First-principles data

crystal  symmetry  method  E_f [eV/atom]
Ca3MgPNI2  Pm, monoclinic  r²SCAN+rVV10  -1.47